cubic HfFeIrAl in F-43m by r2SCAN -> electron effective mass m* 0.65 m_0
cubic CuFe5O8 in F-43m by r2SCAN+U -> electron effective mass m* 1.90 m_0
orthorhombic LaInO3 by r2SCAN -> electron effective mass m* 0.48 m_0
triclinic C20H8F10O4 in P-1 by r2SCAN+rVV10 -> electron effective mass m* 4.20 m_0
hexagonal KAs4O6At in P6/mmm by r2SCAN+rVV10 -> electron effective mass m* 0.47 m_0
trigonal BaGe4O9 in P321 by r2SCAN -> electron effective mass m* 0.39 m_0
triclinic CoRuF6 in P1 by r2SCAN+U -> electron effective mass m* 34.00 m_0
ν-DyBO3 in P-1 by r2SCAN -> electron effective mass m* 2.50 m_0
monoclinic ordered K1.5Li0.5HfS3 in C2/m by r2SCAN -> electron effective mass m* 0.85 m_0
triclinic Na6Mo10O33 in P-1 by r2SCAN -> electron effective mass m* 3.50 m_0
orthorhombic Li2(OH)I in Pnma by r2SCAN -> electron effective mass m* 0.43 m_0
orthorhombic Ba2TiTaO6 in Immm by r2SCAN+U -> electron effective mass m* 0.66 m_0